Calculated properties

Crystal  Space group  Theory  Result
BaRu2O6  P-31m  DFT (r2SCAN)  mass density 5.38 g/cm³; decomposition energy (negative if stable) -36 meV per atom; cohesive energy (E_coh) 5.17 eV per atom
orthorhombic scandium tungstate  -  hybrid DFT (HSE06)  theoretical band gap 5.77 eV
YScSi2O4N2  P-1  DFT (r2SCAN)  formation energy per atom -2.81 eV per atom
NaYCu2O4  I4/mmm  r2SCAN+U  volume 11.1 A^3/atom